Calculated properties

Compound & Case & Theory & Remark & Result \\
\hline
bare Pd(111) & C atom (bonded to 3 C and Ru) of intact adsorbed Ru(EtCp)2, coverage 0.95 per nm² & r²SCAN+rVV10 & partly dissociated, with a bond stretched by over 18% & shortest bond length C-C 1.41 Å; longest bond length C-C 1.49 Å; bond length C-Ru 2.35 Å; height above the adsorbate-free surface's top heavy atom 3.2 Å \\
free-standing HfO2(111) (cubic P-43m parent phase, thickness of 5 cation layers) & adsorbate density 4 H2O/44 Å² on each face & r²SCAN+rVV10 & not checked against measurements; the film left that phase as it relaxed, and what it became depends on the search; some molecules are loosely bound and turn easily; sensitive to the arrangement of H & change from the bulk in the spacing between cation layers 1 and 2 (counted from the face with the higher vacuum level) 1.5 %; change from the bulk in the spacing between cation layers 2 and 3 (counted from the face with the higher vacuum level) 1.8 %; change from the bulk in the spacing between cation layers 3 and 4 (counted from the face with the higher vacuum level) 1.9 %; change from the bulk in the spacing between cation layers 4 and 5 (counted from the face with the higher vacuum level) 2.1 % \\
the aqueous cleavage of the Si-O bond of Si(OH)3-OSi(OH)3 (a cluster model of SiO2) by H3PO4 & 1 further explicit water, etchant at 1 mol/L, associative path & r²SCAN-D4/SMD//B3LYP-D4 & this method missed its lab check & Gibbs energy barrier at 25 °C (largest rise from the reactants or any minimum reached first) 75.6 kJ/mol; log10 of the Eyring rate per bond in s⁻¹ (25 °C, 1 mol/L of etchant) -0.4 \\
S at the Ru(0001)/TiN(111) coincidence interface with N-terminated TiN & lowest-energy site, one solute atom per 1.01 nm², 16:13 surface unit cell match, twist angle 13.9°, TiN strain 0.3% and 0.3% & DFT-r2SCAN & an idealized interface, with no sites tried inside the TiN & shortest S-Ru distance from the solute 2.24 Å; shortest S-N distance from the solute 2.85 Å; Bader charge of the S solute -0.44 e; Voronoi volume of the S solute 13.4 Å³ \\